First-principles data

copper (space group #225), decohesion at a (111) layer of ruthenium atoms substituting for copper, 18.09 Ru atoms/nm² (1 per primitive in-plane cell), charge-neutral supercell, cleavage plane between atomic layers 2.06 Å apart, Ru in the crystal prior to cleavage
functional: r²SCAN
Bader charge of Ru: -0.08 e
shortest Ru-Ru distance: 2.527 Å
expansion normal to the sheet: 0.29 Å

Ru(0001)-(2×2) with 0.25 ML of O in hcp sites, surface Ru atom (bonded to 9 Ru, and to 2 C of the adsorbate; 1.0 Å below the adsorbate-free surface's top heavy atom) beside intact adsorbed Pt(MeCp)Me3, coverage 0.99 × 10¹⁴ cm⁻²
functional: r2SCAN on r2SCAN+rVV10 geometries
remark: partly dissociated, with a bond stretched by over 18%
Bader charge of Ru (ground state): 0.09 e
Bader charge of Ru (with the core hole, counting its charge): -0.20 e

N3Ta4 (space group #139), ruthenium substituting for tantalum (Ru_{Ta}), rocksalt superstructure with ordered vacancies, minimum over the inequivalent sites
functional: r²SCAN
Bader charge of Ru: 0.23 e
magnetic moment of Ru: 0 μB
relaxation volume: -2.4 Å³
shortest Ru-N distance: 2.11 Å

fluorinated monoclinic HfO2(001), with 7.6 bridging F per nm², Ru atom (bonded to 10 C) of intact adsorbed Ru(EtCp)2, coverage 0.95 per nm²
functional: r2SCAN on r2SCAN+rVV10 geometries
remark: one of several forms of this termination; the surface is metastable, as it has a lower form
Bader charge of Ru (ground state): 0.60 e
Bader charge of Ru (with the core hole, counting its charge): 0.37 e
adsorbate's gain of Bader electrons with the core hole (which overstates the charge transfer): 0.08

dinickel silicide (space group #62), ruthenium substituting for silicon (Ru_{Si})
functional: r²SCAN
Bader charge of Ru: -0.05 e
magnetic moment of Ru: 1.39 μB
relaxation volume: 5.1 Å³
shortest Ru-Ni distance: 2.42 Å
shortest Ru-Si distance: 2.85 Å

amorphous SiO2 capacitor with Ru(0001) electrodes and 1.1 excess O atoms per nm², Ru atom (bonded to 1 Si at 2.50 Å and 11 Ru at 2.61 to 2.76 Å; bonded to the added Si; 2.1 Å into the electrode from the electrode's outer plane) at Si on Ru's site (in the electrode's outer plane) in a stack
functional: r²SCAN
remark: one small model of the interface
Bader charge of Ru (ground state): -0.04 e

Ge(100)-(2×1) with every dimer capped by one OH and one H, the OH groups aligned on one side of the row, Ru atom (in HO4Ru; bonded to 4 O) of reacted RuO4 (turned into HO4Ru (with H from the slab, on Ge)), coverage 0.78 × 10¹⁴ cm⁻²
functional: r2SCAN on r2SCAN+rVV10 geometries
remark: other products may be lower
Bader charge of Ru (ground state): 1.49 e

ZrSi2 (space group Cmcm), Ru migration by the interstitial mechanism, axes c < a < b
functional: r²SCAN
Bader charge of Ru (in the lowest state): -2.01 e
magnetic moment of Ru (in the lowest state): 0 μB
relaxation volume (in the lowest state): 17.1 Å³
shortest Ru-Si distance (in the lowest state): 2.29 Å
shortest Ru-Zr distance (in the lowest state): 2.95 Å

cobalt disilicide (space group #225), decohesion at a (111) layer of ruthenium atoms substituting for cobalt, fluorite (C1) structure, 2.05 Ru atoms/nm², i.e. 1 per 4 primitive cells of the cleavage plane, no net charge in the cell, fracture between atomic planes separated by 1.53 Å, both surfaces terminated by Si, Ru located on the relaxed fracture surface
functional: r²SCAN
Bader charge of Ru: -1.47 e
shortest Ru-Si distance: 2.357 Å
height of Ru above the outermost host atom: -0.48 Å